crystal	case	functional	remark	69Ga isotropic hyperfine interaction at the main spin-bearing atom, charge state +2 [MHz]
near-interface Ga vacancy, SiO2 on (1-100) GaN	0.6 Å into GaN from interface 2, local environment 3 N + 1 O	hybrid DFT (HSE06)	one site in one model; the carrier is trapped on other atoms nearby; this method missed its lab check	477.6